{"formula": "H6 N1 O2 P1", "sg": "C2/m", "xc": "r2SCAN+D3(BJ)", "density of states N(E) averaged over approximately EF ± 0.2 eV [states/eV per atom]": 0.528}
{"formula": "Pd5Ag2Te", "sg": "I4mm", "case": "-1.2% uniaxial strain along [001]", "xc": "DFT-r2SCAN", "volume [Å³/atom]": 16.6}
{"formula": "Cu1 Ni1 P2 Sr2", "sg": "P6̄m2", "xc": "PBEsol+DMFT", "largest long-lived d-shell local moment in the paramagnetic state [μB]": 0.135, "largest instantaneous d-electron local moment [μB]": 0.945, "quasiparticle mass enhancement factor m*/mb": 1.334}
{"formula": "BaSbAs", "sg": "P21/m", "case": "+0.5% uniaxial strain along [001]", "xc": "MACE-MPA-0 (machine-learned potential)", "volume [Å³/atom]": 33.4}
{"formula": "niobium monoarsenide (NbAs)", "sg": "Cmcm", "xc": "HISS", "density of states N(E) averaged over approximately EF ± 0.4 eV [states/eV per atom]": 0.338}
{"formula": "AlBiO3", "sg": "C2/m", "case": "on the lattice of ScBiO3", "xc": "WC", "calculated smallest valence-to-conduction band gap at the same k-point [eV]": 2.663}
{"formula": "Ni4 Pt7", "sg": "P1̄", "case": "biaxially strained by -1% in the (010) plane", "xc": "DFT-r2SCAN", "net magnetic moment μ [μB per atom]": 0.54}
{"formula": "CaLiGa3", "sg": "I-4m2", "xc": "DFT-r2SCAN", "elastic stiffness constant C33 [GPa]": 102.4, "elastic stiffness constant C44 [GPa]": 36.62, "polycrystalline Poisson's ratio ν (Hill average)": 0.213, "longitudinal wave velocity of the polycrystalline aggregate [km/s]": 4.826, "transverse wave speed cT in a polycrystalline solid [km/s]": 2.916, "θD from elastic constants [K]": 357.3}